First-principles data

Formula & Space group & System & Method & Remark & Result \\
\hline
tetragonal TiGeSb & #129 & r2SCAN-optimized geometry & LAK + Boltzmann transport with a constant relaxation time & the same calculation in r2SCAN missed its lab check on Hall coefficients for a constant mean free path; a component's sign depends on the scattering that is assumed; so anisotropic that a polycrystal's value can lie far from the mean & ordinary weak-field Hall coefficient at 295 K (negative if electron-like) (field along a) -0.562 ×10⁻¹⁰ m³/C; ordinary weak-field Hall coefficient at 295 K (negative if electron-like) (field along c) 2.41 ×10⁻¹⁰ m³/C; ordinary weak-field Hall coefficient at 295 K (negative if electron-like) (averaged over directions) 0.429 ×10⁻¹⁰ m³/C \\
cubic Ca₃Ir₄Si₄ & #217 & r2SCAN-optimized geometry & r²SCAN + Boltzmann transport with a constant mean free path & this method missed its lab check; the bands' parts of the mean Hall coefficient nearly cancel, so unequal scattering could change even its sign & ordinary weak-field Hall coefficient at 295 K (negative if electron-like) -1.27 ×10⁻¹⁰ m³/C \\